compound  space group  method  volume [Å³/atom]
tetragonal NbSn₈Ta₃  P422, No. 89  DFT-r2SCAN  22
Rb2MgFeH6  P-3m1  SG4  15